α-ditantalum carbide, neutral tantalum vacancy by r²SCAN => E_vac (least electronegative species) 5.46 eV, total magnetic moment change ΔM upon vacancy formation 0.00 μ_B
trigonal Mo1 S2 Se2 W1 (space group P3m1, trigonal), (101̄3) face by r2SCAN+rVV10 (remark: may be polar) => surface formation energy 1.22 J/m^2
orthorhombic lutetium sesquiselenide (space group Fddd, orthorhombic) by r²SCAN => bulk modulus K 48 GPa
tetragonal As3 P8 Rh20 (space group P4/mmm, tetragonal) by r²SCAN => mass per unit volume 9.08 g cm⁻³, formation energy with respect to competing phases 30 meV/atom, E_coh 5.41 eV per atom, N(E_F) 0.33 per eV per atom
orthorhombic As1 Cu2 Li4 P1 (space group Pmn2₁, orthorhombic) by r2SCAN, harmonic => r2SCAN frequency of the lowest optical mode at Γ (negative values denote imaginary frequencies) 60 cm^-1, highest Γ-point phonon frequency without LO-TO splitting (r2SCAN) 439 cm^-1, minimum r2SCAN phonon frequency at cell-doubling zone-boundary points (negative if imaginary) 34 cm^-1, softest unstable phonon frequency calculated with the r2SCAN functional (negative, or 0 if there is none) 0 cm^-1, max. phonon freq. (r2SCAN) 439 cm^-1, centre of gravity of the r²SCAN vibrational density of states 230 cm^-1
trigonal Al1 H3 N1 O4 P1 (space group P3, trigonal) by r2SCAN+D4 => calculated band gap 5.87 eV
rhombohedral Ba7 Nb6 O21 (space group R3̄m, rhombohedral) by r2SCAN+rVV10 => bulk modulus K 142 GPa
zavaritskite (bismuthyl fluoride) by DD-RSH-CAM with spin-orbit coupling => calculated bandgap difference (lowest direct − fundamental, DD-RSH-CAM) 0.00 eV
orthorhombic Hf1 Lu2 S6 Sn1 (space group Fdd2, orthorhombic) by r2SCAN+rVV10 => bulk modulus K 53 GPa
InAsO4 (space group C2/m) by r2SCAN+rVV10 => interband spacing to the next-higher band at the electron band edge 2.92 eV, minimum energy spacing between the highest and second-highest valence bands near the band edge 0.00 eV, smallest principal effective mass of holes 3.31 m₀, largest principal effective mass of holes 8.20 m₀, energy separation between the VBM and the opposite-spin valence band edge 0.00 eV, vertical energy spacing from the valence band edge to the next band below 0.06 eV
cubic Al2 Ni1 Rh1 (space group Fm3̄m, cubic) by r2SCAN+rVV10 => bulk modulus K 196 GPa
NaGaOS (space group Cmc21) by r2SCAN+rVV10 => ΔE_f -1.65 eV per atom
rhombohedral Lu1 O2 Y1 (space group R3̄m, rhombohedral) by r²SCAN => ΔE_f -3.16 eV per atom
triclinic O8 Sb1 Zr3 (space group P1, triclinic), (001) face by r²SCAN => surface formation energy 1.00 J/m^2
orthorhombic Mn1 Os2 (space group Cmcm, orthorhombic) by r²SCAN => V/N 13.5 Å³ per atom
LiClO4 (space group Pnma) by r²SCAN => mass per unit volume 2.50 g cm⁻³, formation energy with respect to competing phases 64 meV/atom, E_coh 3.02 eV per atom; vs expt.: density 2.428 g/cm³ (orthorhombic)